Simulation summary

Ni2SrBaSi2 (P4mm) by DFT (PBEsol) => C33 26.23 GPa, C44 12.71 GPa, unscreened plasma energy averaged over polarisation directions 3.794 eV, bare in-plane plasma frequency ωp,ab 4.316 eV, c-axis unscreened plasma energy 2.435 eV, (ρλ)_avg over directions 16.27 10⁻¹⁶ Ω m²
GaSr2Ba (P4/mmm) by MACE-MPA-0 (machine-learned potential) => volume per atom 42.9 A^3/atom